InTaF3 (space group P1) by r2SCAN → formation energy from the elements -2.44 eV atom⁻¹
Mg3(PO4)2·8H2O (space group C2/c), (010) surface, another cut by r2SCAN+rVV10 → E_surf 0.31 J m-2
Cs2LaF5 (space group Pnma) by r2SCAN → D_calc 4.76 g/cm³, energy relative to the most stable decomposition products -6 meV per atom, E_coh 4.92 eV atom⁻¹
YMg2O6P (space group C2/c) by r2SCAN+rVV10 → D_calc 3.67 g/cm³, E_coh 6.00 eV atom⁻¹